When an In atom (bonded to 5 O; 2.54 Å from the defect) at an O vacancy (charge +2; the missing O was bonded to 2 In and 1 Ga; nearest metals Ga at 1.7 Å, In at 2.5 Å, In at 2.7 Å, Zn at 3.1 Å and In at 3.4 Å) in InGaZnO4 (amorphous, low density, 4.75 g/cm³) is calculated with HSE06 on r²SCAN geometries (remark: such values missed their lab check, which had only other elements; a learned potential made the glass), the C_Q (e²qQ/h) of ¹¹⁵In is 423 MHz.